Calculated properties

| crystal | functional | remark | static dielectric constant |
|---|---|---|---|
| amorphous Hf65Al20Si15 oxynitride with 50% N | r²SCAN | a learned potential made the glass | 19.6 |
| glassy Ta$_{0.77}$Zr$_{0.18}$Bi$_{0.05}$O$_{2.36}$ | r²SCAN | a learned potential made the glass | 21.1 |
| glassy Zr$_{0.52}$Si$_{0.48}$O$_2$ | r²SCAN | a learned potential made the glass | 11.5 |
| glassy La$_{0.3}$Y$_{0.28}$Zr$_{0.23}$Sr$_{0.19}$O$_{1.52}$ | r²SCAN | a learned potential made the glass | 20.5 |